Simulation summary

Compound & Space group & Theory & Remark & Energy relative to the composition-weighted average of SnGeSiN$_{4}$ and HfGeSiN$_{4}$ in their P21/m forms [meV/atom] \\
\hline
monoclinic HfSnGe$_{2}$Si$_{2}$N$_{8}$ & Pm & PET-MAD-S 1.6 (machine-learned potential) & doubtful: the cell and its end members may not have kept one structure & 2.859 \\